Computed values

## Zn interstitial in hydrogenated amorphous silicon (a-Si:H, 10 at.% H), average of the lowest-energy sites of the cells
r²SCAN results
remark: not checked against measurements; a learned potential made the glass; charge or spin leaves the guest in some cells; a charge between them is left out, as it didn't stay on the guest
transition level (2+/0) above E_v: 0.14 eV

## Tb-substituted m-phase ZrO2 (P21/c) with a Tb cation fraction of 12.5% and a compensating O-vacancy fraction of 3.12%, zero pressure, one Zr28Tb4O62 SQS
PBEsol results
remark: not checked against measurements
⟨ε_∞⟩: 5.13

## SiH3SiH2 adsorbed on Si-terminated IrSi(011) (axes b < a < c) precovered with 4.4 PF3 per nm², 1.57 nm² cell
r2SCAN+rVV10//rev-vdW-DF2 results
remark: the same calculation in rev-vdW-DF2 missed its lab check on clean surfaces; the surface itself rearranges; a bond is so stretched that an adsorbate may be little more than its pieces; an adsorbate has partly split
change in adsorption energy relative to the clean surface (positive = weaker binding): 1.49 eV

## reaction hfac* → CF2C(O)CHC(CF3)O* + F* on Al/Cu-terminated η2-CuAl(001) (axes b < c < a), hfac: hexafluoroacetylacetonate
RPBE//rev-vdW-DF2 results
reaction barrier measured from the adsorbed reactant: 0.06 eV

## an O vacancy with added H near the interface of HfO2 on GaN(0001), 0.8 Å into the amorphous HfO2 from interface 1, the Ga face, (0001), of GaN against HfO2
HSE06 results
remark: one site in one model; one charge is only metastable; the glass itself may hold the carrier; includes a wider rearrangement of the stack; this method missed its lab check
E_t − E_v (+1/-1), GaN: 3.60 eV

## hydrolytic cleavage of the Si-C bond in aqueous Si(OH)3-CH3 (a cluster representing a low-k OSG dielectric), 1 further explicit water, in pure water, an alternative to the lowest path found, dissociative path
DLPNO-CCSD(T)/CBS//B3LYP-D4 plus ωB97M-V/SMD solvation results
remark: this method missed its lab check; rough, as a constrained structure stands in for a saddle
activation free energy at 25 °C (largest rise from the reactants or any earlier minimum): 235.1 kJ mol⁻¹

## amorphous In-Ga-Zn oxide (In:Ga:Zn = 1:1:2), In atom (bonded to 5 O; 3.20 Å from the defect) at an O vacancy holding two H (charge 0; as two H on metals; the missing O was bonded to 1 Ga and 2 Zn; nearest metals Ga at 1.9 Å, Zn at 1.9 Å, Zn at 2.1 Å, Zn at 3.1 Å and Ga at 3.3 Å)
r²SCAN results
remark: not checked against measurements; a learned potential made the glass; with the core hole its sign may differ
initial-state In 1s core-level binding energy shift relative to the In average in the defect-free film: 0.10 eV
initial-state ΔBE(In 1s) vs. the same atom without the defect: 0.00 eV

## amorphous In-Zn oxide (In:Zn = 1:1), H atom (of a hydroxyl; nearest O at 1.010 and 1.53 Å; its O has In at 2.07 Å (which has 5 O), In at 2.30 Å (6 O), In at 2.47 Å (6 O)) at interstitial H (charge +1; as a hydroxyl; nearest metals In at 2.6 Å, Zn at 2.6 Å, In at 2.6 Å, In at 2.7 Å and In at 3.2 Å)
HSE06 on r2SCAN geometries results
remark: such values missed their lab check, which had only other elements; a learned potential made the glass
²H quadrupole coupling C_Q (eQV_zz/h): 0.165 MHz
EFG asymmetry parameter η: 0.10

## a-Ga-Zn-O (cation ratio Ga:Zn = 1:1), O atom (bonded to 1 Ga and 3 Zn; 3.26 Å from the defect) at interstitial H (charge +1; as a hydroxyl; nearest metals Ga at 2.4 Å, Zn at 2.4 Å, Ga at 3.0 Å, Zn at 3.1 Å and Zn at 3.5 Å)
r²SCAN results
remark: such values missed their lab check; a learned potential made the glass; the sign means little, as η is near 1
nuclear quadrupole coupling constant C_Q of ¹⁷O: -2.65 MHz
EFG asymmetry parameter η: 0.99

## θ-CuAl2 (211) twin boundary with W replacing Al, solute concentration per unit boundary area: 1.36 nm⁻²
PBEsol results
remark: not checked against measurements; may include another fault beside the boundary
ΔE_seg, most stable site, referenced to the like site in bulk CuAl2 (negative for binding): -0.79 eV

## the reactant complex of the gas-phase reaction Mo(MeCp)(CO)2(NO) + SiH(OSiH3)3 → MoH(CO)2(NO) + Si(OSiH3)3(cyclo[C(CH3)CHCHCHCH]), singlet; second reactant: a molecular model of a hydride; surface modeled: silica
PW6B95-D3(BJ)//ωB97X-D3(BJ) results
remark: not checked against measurements
ΔH_298 with respect to the isolated reactants: -29.6 kJ mol⁻¹

## Si(NH2)2(OH)-NHSiH3 + HF reaction in water (Si–N bond breaking, silicon nitride cluster model), cluster-continuum, 1 added explicit waters, etchant at 1 M, addition–elimination via an adduct
ωB97M-V/SMD//B3LYP-D4 results
remark: this method missed its lab check
electronic energy change from the isolated reactants to the product complex: -141.1 kJ mol⁻¹